We ran r2SCAN+rVV10 on MgCd2SeS2 (Cc) and found that its magnetization M is 0.00 μ_B/atom.
When SrPt4Bi12 (Im-3) is calculated with r2SCAN+rVV10, the magnetization M is 0.00 μ_B/atom.
When HfSe2Br2 (C2/m) is calculated with HSE06+D3, the magnetization M is 0.00 μ_B/atom.
When Y6MnBi2 (P-62m) is calculated with r2SCAN+rVV10, the magnetization M is 0.15 μ_B/atom.
When Ho8Cr7O28(NO4) (I222) is calculated with HSEsol (remark: 4f moments left out; the magnetic order is undecided), the magnetization M is 0.15 μ_B/atom.
When Sr8Y3Cu8MnNb4O32 (P1) is calculated with r2SCAN+U (remark: the magnetic order is undecided), the magnetization M is 0.07 μ_B/atom.
When RbDyO2 (R-3m) is calculated with r²SCAN (remark: 4f moments left out), the magnetization M is 0.00 μ_B/atom.
We ran r²SCAN on YGa7N8 (Cm) and found that its magnetization M is 0.00 μ_B/atom.
When Ag4In4PoO4(SeO4)7 (Cm) is calculated with r2SCANh, the magnetization M is 0.00 μ_B/atom.
We ran r²SCAN on SrRh3Si2 (Imma) and found that its magnetization M is 0.00 μ_B/atom.
When Ti3Ni4 (R-3) is calculated with r²SCAN, the magnetization M is 0.00 μ_B/atom.
When La16MnCu15Sb32 (I-42m) is calculated with GGA-PBEsol, the magnetization M is 0.00 μ_B/atom.
We ran r2SCAN+U on Sr7ZnW16O48 (Cm) and found that its magnetization M is 0.00 μ_B/atom.
When BaAg2SnS4 (I222) is calculated with r²SCAN, the magnetization M is 0.00 μ_B/atom.
We ran vdW-DF-cx on B1 PbTe and found that its magnetization M is 0.00 μ_B/atom.
We ran r2SCANh on Ir7VN16 (P1) (remark: the magnetic order is undecided) and found that its magnetization M is 0.00 μ_B/atom.